Computed values

| Compound | System | Method | Remark | Result |
|---|---|---|---|---|
| bare W(110) slab | reaction Mo(PhEt)2 → C16H19Mo* + H* (by C-H scission; Mo(PhEt)2 = bis(ethylbenzene)molybdenum) at a full inhibitor layer of butanethiol (bound by BuSH → C4H9S* + ½ H2; 6.1 per nm²), less one molecule per cell,, 1.48 nm² of surface per supercell | r2SCAN+rVV10 | not checked against measurements; a structure isn't fully relaxed; the reference layer relaxed to a lower form | final-state energy with products adsorbed, relative to reactants at infinite separation 0.71 eV |
| amorphous Al2O3 film surface with an areal OH density of 7.2/nm² | bis(acetylacetonato)dioxomolybdenum adsorbed on a full inhibitor layer of acetylacetone (enol) (bound by Hacac + OH* → C5H7O2* + H2O; 3.6 per nm²), less one molecule per cell,, 1.11 nm² surface unit cell, gas-phase pressure of 10 Pa | transition-state theory on HSE06-D3(BJ)//r2SCAN+rVV10 | not checked against measurements; crowded by its periodic images; one patch of a glass that a learned potential made; the slab has a lower form; with estimated vibrations | log10 of the equilibrium fractional coverage of the molecular (non-dissociated) precursor state at 250 °C, ignoring its reactions -4.8 |
| bare TiN(100) slab | reaction SiMe2(nOct)(NMe2) → SiMe2(nOct)* + NMe2* (SiMe2(nOct)(NMe2) = (dimethylamino)dimethyl(octyl)silane), 1.78 nm² of surface per supercell | rev-vdW-DF2//r2SCAN+rVV10 | r2SCAN+rVV10 missed its lab check on barriers | E_TS relative to the separated reactants -0.04 eV |
| amorphous HfO2 film surface with an areal OH density of 6.7/nm² | reaction [C2H5O]* + Hf(NEtMe)4 → NEtMe* + [C2H5O]Hf(NEtMe)3 (Hf(NEtMe)4 = tetrakis(ethylmethylamido)hafnium) at a full inhibitor layer of ethanol (bound by EtOH + OH* → C2H5O* + H2O; 5.9 per nm²), 1.19 nm² surface unit cell, gas-phase pressure of 10 Pa | transition-state theory on r2SCAN+rVV10 | not checked against measurements; crowded by its periodic images; from a constrained structure, not a true saddle; one patch of a glass that a learned potential made; with estimated vibrations | Arrhenius activation energy at 250 °C, relative to the adsorbed state 2.87 eV; base-10 logarithm of the Arrhenius A factor for reaction from the adsorbed precursor state in s⁻¹ at 250 °C 9.4; log10[k(250 °C)/s⁻¹] for the adsorbed precursor state reacting -18.2 |
| bare TaN(100), cubic phase, distorted | reaction Hf(OiPr)4 → Hf(OiPr)3* + OiPr* (Hf(OiPr)4 = tetraisopropoxohafnium), 1.54 nm² of surface per supercell | RPBE//r2SCAN+rVV10 | not checked against measurements; a structure isn't fully relaxed; its electronic state is in doubt; the ideal slab's distortion is peculiar to this cell | final-state energy with products adsorbed, relative to reactants at infinite separation -0.33 eV |
| bare Ru(0001) slab | reaction HfCp2Me2 → Hf(C5H5)Me2* + C5H5* (HfCp2Me2 = bis(cyclopentadienyl)dimethylhafnium) at a full inhibitor layer of acetic acid (bound by AcOH → C2H3O2* + ½ H2; 7.6 per nm²), less one molecule per cell,, 1.57 nm² surface unit cell, gas-phase pressure of 10 Pa | transition-state theory on rev-vdW-DF2//r2SCAN+rVV10 | not checked against measurements; a surface atom is drawn up, over an unknown barrier; from a constrained structure, not a true saddle; its electronic state is in doubt; the final products' energy is unknown; with estimated vibrations | log10 of the net rate per site in s⁻¹ at 150 °C, ignoring competing reactions -73.5; log10 of the net rate per site in s⁻¹ at 250 °C, ignoring competing reactions -60.1; log10 of the net rate per site in s⁻¹ at 350 °C, ignoring competing reactions -51.0 |
| methylated amorphous SiO2 (a model of SiOCH), with 2.8 Si-CH3 and 1.4 OH per nm², carrying the product of O-H* + Mo(C6H6)2 → O-Mo(C6H6)(C6H6·H)* | reaction Mo(C6H6)(C6H6·H)* + H2 → Mo(C6H6·H)(H2)* + C6H6 (with the co-reactant's H-H bond parted), 1.45 nm² surface unit cell, gas-phase pressure of 10 Pa | transition-state theory on rev-vdW-DF2//r2SCAN+rVV10 | not checked against measurements; a lower path may exist; one patch of a glass that a learned potential made; the slab may have a lower form | Arrhenius activation energy at 250 °C, relative to the adsorbed state 0.80 eV; log10[k(250 °C)/s⁻¹] for the adsorbed precursor state reacting 3.5; log10 of the reactive uptake coefficient at 250 °C -9.3 |
| bare Cu(111) | reaction [C4H9S]* + HfCp(OMe)3 → OMe* + [C4H9S]Hf(C5H5)(OMe)2 (HfCp(OMe)3 = (cyclopentadienyl)trimethoxohafnium) at a full inhibitor layer of butanethiol (bound by BuSH → C4H9S* + ½ H2; 6.1 per nm²), less one molecule per cell,, 1.48 nm² cell | r2SCAN+rVV10 | not checked against measurements; from a constrained structure, not a true saddle | E_TS relative to the separated reactants 2.25 eV; barrier height measured from the adsorbed state 3.08 eV |
| amorphous MoO3 with 4.1 × 10¹⁴ OH/cm² (model of Mo native oxide) | reaction O-[C4H12NSi]* + MoO2Cl2 → O-MoOCl2(O[C4H12NSi])* at a full inhibitor layer of bis(dimethylamino)dimethylsilane (bound by SiMe2(NMe2)2 + H* → SiC4H12N* + C2H7N; 2.0 per nm²), 1.46 nm² of surface per supercell | r2SCAN+rVV10 | not checked against measurements; one patch of a glass that a learned potential made | E_TS relative to the separated reactants 0.83 eV; barrier height measured from the adsorbed state 1.60 eV; final-state energy with products adsorbed, relative to reactants at infinite separation -0.55 eV |